| crystal | system | theory | remark | Si 2p core-level shift relative to the same atom in the defect-free structure [eV] | Si 2p binding-energy shift excluding final-state screening, vs. the same atom with no defect [eV] | final-state term of ΔEB(Si 2p) relative to the same atom in the defect-free model [eV] |
|---|---|---|---|---|---|---|
| Si2N2O/Si(001) | Si atom (bonded to 1 F at 1.57 Å, 1 O at 1.66 Å and 2 N at 1.69 to 1.74 Å; bonded to the added F; 3.4 Å into the amorphous Si2N2O from the interface) at a Si dangling bond (backed by two N and one O) with added F (charge 0; 3.2 Å into the amorphous Si2N2O from the interface) in a stack | PBEsol ΔSCF on HSE06 geometries | atoms' shifts narrowly missed their lab check; one small model of the interface; the frozen core made Si's shifts 12% too large in test molecules | 1.06 | 0.88 | 0.18 |